1. ordered Ge0.0625Si0.9375 (Amm2), (010) plane strained biaxially by +1%: Tersoff (force field) elastic strain energy 2.370 meV/atom, average in-plane stress (tensile positive) 1.880 GPa
2. SnSi3C4 (P-43m), -1% uniaxial strain along [111]: PET-MAD-S 1.6 (machine-learned potential) softest optical mode frequency at q = 0 (negative if unstable) 232.2 cm^-1